Computed values

HSE06 hybrid DFT run on monoclinic YSc4AlN6 [C2/m, no. 12], Al_{Sc}^0 (site 2 of 2), 36-atom cell, from the pure elements (remark: doubtful: it includes the strain energy of another functional's geometry) finished: ΔEf = 2.12 eV
DFT (PBEsol) run on tetragonal Mg2RhAu [P4/mmm, no. 123], V_{Rh}^0, 32-atom cell, from the pure elements finished: ΔEf = 1.31 eV
PET-OMat-S (machine-learned potential) run on tetragonal CrPt6Ga [P4/mmm, no. 123], Cr_{Ga}^0, 32-atom cell, from the pure elements finished: ΔEf = 0.67 eV
HSE06 hybrid DFT run on orthorhombic Cu2HgSnSe2Te2 [Fmm2, no. 42], Se_{Te}^0, 32-atom cell, from the pure elements (remark: doubtful: it includes the strain energy of another functional's geometry) finished: ΔEf = -0.26 eV
MACE-MPA-0+D3(BJ) (machine-learned potential) run on NbSe2I2, V_{Nb}^0 in a sheet, 30-atom cell, from the pure elements finished: ΔEf = 3.31 eV
DFT (PBEsol) run on monoclinic RbH4VO2F4 [C2/c, no. 15], Vac_{H}^0 (site 2 of 2), 24-atom cell, from the pure elements finished: ΔEf = 0.72 eV
HSE06 hybrid DFT run on RuS, neutral Ru vacancy in a sheet, 36-atom cell, Ru-rich (remark: doubtful: it includes the strain energy of another functional's geometry) finished: ΔEf = 1.28 eV
PBEsol+D3 run on tetragonal Ba3InSe4Cl [I4/mcm, no. 140], V_{Ba}^0 (14-fold site), 36-atom cell, from the pure elements (remark: doubtful: it includes the strain energy of another functional's geometry) finished: ΔEf = 7.63 eV
DFT (PBEsol) run on orthorhombic Ca4Al3Si [Pmm2, no. 25], V_{Ca}^0 (next to 5 Al and 2 Si), 32-atom cell, from the pure elements finished: ΔEf = 2.52 eV
vdW-DF-C09 run on trigonal ordered GaP0.25As0.75 [P3m1, no. 156], P_{Ga}^0 (site 7 of 8), 48-atom cell, from the pure elements (remark: doubtful: it includes the strain energy of another functional's geometry) finished: ΔEf = 2.48 eV
r2SCAN meta-GGA run on GST124, Ge_{Te}^0 (next to 3 Sb) in a sheet, 28-atom cell, from the pure elements finished: ΔEf = 1.45 eV
DFT (PBEsol) run on tetragonal YRh4NiGa2 [P4/mmm, no. 123], Y_{Ga}^0 (8-fold site), 32-atom cell, from the pure elements finished: ΔEf = 1.08 eV
r2SCAN meta-GGA run on trigonal Y3AgIn3Ge2 [P31m, no. 157], V_{In}^0, 27-atom cell, from the pure elements finished: ΔEf = 0.81 eV
r2SCAN+rVV10 run on hexagonal HfTaNi6 [P-6m2, no. 187], V_{Ni}^0 (site 1 of 2), 24-atom cell, from the pure elements finished: ΔEf = 1.89 eV
MACE-MPA-0 (machine-learned potential) run on trigonal Mg3Y3IrPt2 [P31m, no. 157], Mg_{Y}^0, 27-atom cell, from the pure elements finished: ΔEf = 0.86 eV
MS-PBEl run on Rh2PtSn [P4/mmm], neutral Sn vacancy, 32-atom cell, from the pure elements (remark: doubtful: it includes the strain energy of another functional's geometry) finished: ΔEf = 4.11 eV
PET-OMat-S (machine-learned potential) run on tetragonal NbRu2Fe [P4/mmm, no. 123], V_{Nb}^0, 32-atom cell, from the pure elements finished: ΔEf = 2.94 eV
HSE06 hybrid DFT run on orthorhombic Ga2BiSbO8 [Cmmm, no. 65], V_{Ga}^0, 48-atom cell, from the pure elements (remark: doubtful: it includes the strain energy of another functional's geometry) finished: ΔEf = 11.41 eV
r2SCAN meta-GGA run on LiZnCl3, V_{Cl}^0 (4-fold site) in a sheet, 40-atom cell, from the pure elements finished: ΔEf = 4.01 eV
WC run on orthorhombic Ba2Lu2O5 [Ima2, no. 46], V_{Ba}^0, 36-atom cell, from the pure elements (remark: doubtful: it includes the strain energy of another functional's geometry) finished: ΔEf = 7.85 eV
DFT (PBEsol) run on double perovskite Ca2AlNbO6, V_{O}^0 (site 1 of 3), 40-atom cell, from the pure elements finished: ΔEf = 6.53 eV
r2SCAN+D3(BJ)-ATM run on Rb2ScInCl6 [R-3], neutral Rb vacancy, 30-atom cell, from the pure elements finished: ΔEf = 4.28 eV
HSE06 hybrid DFT run on trigonal Ti6GaSn2 [P31m, no. 157], Ga_{Sn}^0, 27-atom cell, from the pure elements (remark: doubtful: it includes the strain energy of another functional's geometry) finished: ΔEf = 0.09 eV
r2SCAN+rVV10 run on Li3Tl2Br5 [C2/m], neutral Br vacancy (site 3 of 3), 30-atom cell, from the pure elements (remark: doubtful: it includes the strain energy of another functional's geometry) finished: ΔEf = 3.80 eV
PET-OMat-S (machine-learned potential) run on tetragonal Zr3Fe2Rh [P4/mmm, no. 123], V_{Rh}^0, 24-atom cell, from the pure elements finished: ΔEf = 2.30 eV
DFT (PBEsol) run on orthorhombic ordered In0.5Al0.5P0.5As0.5 [Pmm2, no. 25], As_{Al}^0 (next to 4 As), 32-atom cell, from the pure elements finished: ΔEf = 2.20 eV
PET-OMat-S (machine-learned potential) run on BeCd3S2Te2 [R3m], neutral Be vacancy, 32-atom cell, from the pure elements finished: ΔEf = 2.23 eV
N12 run on Ni2P2O7 [C2/m], neutral O vacancy (site 2 of 3), 33-atom cell, from the pure elements (remark: not the ground state; doubtful: it includes the strain energy of another functional's geometry) finished: ΔEf = 4.34 eV
DFT (PBEsol) run on cubic RuRhAlSi [F-43m, no. 216], V_{Al}^0, 32-atom cell, from the pure elements (remark: doubtful) finished: ΔEf = 0.99 eV
HSE06 hybrid DFT run on Zr2Ta4C5Si [Pm], neutral C vacancy (site 4 of 5), 24-atom cell, from the pure elements (remark: doubtful: it includes the strain energy of another functional's geometry) finished: ΔEf = 1.68 eV
rVV10 run on trigonal SnBiSe [P3m1, no. 156], V_{Bi}^0 (next to 3 Bi and 3 Se), 24-atom cell, from the pure elements finished: ΔEf = 1.50 eV
r2SCAN+D3(BJ)-ATM run on Cs2TeI4 [I4/mmm], neutral Te vacancy, 28-atom cell, from the pure elements (remark: doubtful: it includes the strain energy of another functional's geometry) finished: ΔEf = 1.96 eV